Calculated properties

PBEsol ΔSCF on r2SCAN+rVV10 geometries gives a surface O atom (bonded to Si; accepting 2 H bonds from O; 0.4 Å below the adsorbate-free surface's top heavy atom) beside reacted 1,3-dimethylimidazol-2-ylidene (turned into C5H9N2 (with H from the slab, with no bond to the surface)) on hydroxylated α-cristobalite SiO2(101) (single silanols, 4.9 OH/nm²) (adsorbed at an areal density of 0.61/nm²) (remark: its lab check passed, but had no case like this; other products may be lower) an EB(O 1s) (adsorbate-free surface E_vac = 0, calibrated to one experimental line) of 535.43 eV and an O 1s CLS relative to the substrate component of -2.51 eV.
r2SCAN ΔSCF on r2SCAN+rVV10 geometries gives a surface O atom (bonded to H and 2 Hf; donating an H bond to O; 0.6 Å below the surface's top heavy atom; one of 3 alike) of hydroxylated monoclinic HfO2(-111) surface (2.3 terminal OH/nm², 2.3 bridging OH/nm²) (remark: its lab check passed, but had no case like this) a binding energy Eb of the oxygen 1s level with respect to the vacuum level on a scale anchored to one measured peak of 536.22 eV, an O 1s CLS relative to the substrate component of 1.02 eV, an O 1s BE shift from the substrate line (initial-state part only) of 0.13 eV and a final-state relaxation term in BE(O 1s) − BE(substrate O 1s) of 0.89 eV.
PBEsol ΔSCF on r2SCAN+rVV10 geometries gives an O atom (bonded to H and C, and to Al of the surface) of intact adsorbed EtOH on non-crystalline Al2O3 carrying 7.2 OH per nm² of surface (adsorbed at an areal density of 0.90/nm²) (remark: one small patch, and a learned potential made the glass; the surface is metastable, as it has a lower form) an EB(O 1s) (adsorbate-free surface E_vac = 0, calibrated to one experimental line) of 539.66 eV and an O 1s CLS relative to the substrate component of 3.62 eV.